Simulation summary

Compound	Symmetry	Case	Method	Average volume per atom [Å³/atom]
Ag2PbSnO4	P-6m2	-	PBEsol	16
Ba2AlSnP	P21/m	-	PBEsol	34
Al4CuNi4Ir	#8	(100)-plane biaxial strain: -3%	PET-OMat-S (machine-learned potential)	12
Rh8CuNi	P4/mmm	at 8 GPa	PBEsol	13